Simulation summary

Within DFT (PBEsol), Ga3NPAs in Imm2 (fixed Al3NPAs cell) is found to have a lowest optical phonon frequency at Γ (imaginary shown as negative) of 68.53 cm⁻¹.